{"formula": "In2Zr3Te6", "sg": "C2/m", "xc": "r2SCAN+rVV10", "shear modulus [GPa]": 24, "E-modulus [GPa]": 59}
{"formula": "(010) Ho2InSe surface", "sg": "Cmcm, orthorhombic", "xc": "r2SCAN meta-GGA", "work function Φ [eV]": 3.0}
{"formula": "(11-20) SrZn2P2 surface", "sg": "P-3m1, trigonal", "xc": "the study of adsorption in HSE06 (starting from r2SCAN's structures)", "E_ads(O) from HSE06 [eV]": 0.28, "E_ads(S) from HSE06 [eV]": -0.75, "HSE06 adsorption energy of O relative to that of S [eV]": 1.032}
{"formula": "Ni15Ti4O24", "sg": "Cm, monoclinic", "xc": "r2SCAN meta-GGA", "shear modulus [GPa]": 77, "E-modulus [GPa]": 198}
{"formula": "LaSiBr", "sg": "P-3m1, trigonal", "xc": "r2SCAN+D4", "ΔE_f [eV per atom]": -1.5}
{"formula": "Ba2CaMoO6", "sg": "Fm-3m", "xc": "the study of doping limits (r2SCAN, against HSE06's band edges)", "depth of the n-type pinning level below the bottom of the conduction band [eV]": -0.85}
{"formula": "CsK2Sc(PO4)2", "sg": "P-3m1", "xc": "r2SCAN meta-GGA", "r2SCAN high-frequency relative permittivity": 2.87}
{"formula": "(02-21) RhAuSn2 surface", "sg": "P-3m1, trigonal", "xc": "r2SCAN meta-GGA", "work function Φ [eV]": 4.4}